Calculated properties

According to DFT-r2SCAN, C16N8H48BrCl3 in P1 has an average distance between Cl and its 3 nearest neighbours of 2.260 Å.

At the DFT-r2SCAN level, beta-Cl3NY2 shows an average distance between Cl and its 3 nearest neighbours of 2.792 Å.